Simulation summary

HSE06+D3 run on La2SeS2 (Pnma) finished: E_f = -2.50 eV/atom
r²SCAN+rVV10 run on Cs2Ge2SiO7 (C2/c) finished: E_f = -2.23 eV/atom
r2SCAN meta-GGA run on Zn5SCl4 (I41/a) finished: E_f = -0.82 eV/atom
r²SCAN+rVV10 run on CsAg2VSeS3 (Ama2) finished: E_f = -0.80 eV/atom
HSEsol run on Ba4SrH4(CN2)3 (R-3m) finished: E_f = -0.77 eV/atom
r2SCAN meta-GGA run on MgCd2ZnS4 (I-42m) finished: E_f = -1.05 eV/atom
r²SCAN+rVV10 run on Zn3As2Se6 (I-43m) finished: E_f = -0.48 eV/atom
HSE06+D3 run on W2Mo7Se5S61 (P1) finished: E_f = -0.30 eV/atom
DFT-LDA run on Rh4Pt2Be5 (I4mm) finished: E_f = -0.63 eV/atom
r2SCAN meta-GGA run on NiZn2 (P-3m1) finished: E_f = -0.15 eV/atom
r²SCAN+rVV10 run on Ga7Se10 (C2) finished: E_f = -0.66 eV/atom
HSE06 hybrid DFT run on Be9Al22Si9As40 (P2) finished: E_f = -0.44 eV/atom
r2SCAN meta-GGA run on Th2N2Te (P42/nmc) finished: E_f = -1.95 eV/atom
r²SCAN+U run on CuMn7Si16O40 (P1) finished: E_f = -2.74 eV/atom
r2SCAN meta-GGA run on CeTh6ZrO16 (R-3m) finished: E_f = -4.04 eV/atom
r2SCAN meta-GGA run on Tl3Nd3WO12 (R3) finished: E_f = -2.30 eV/atom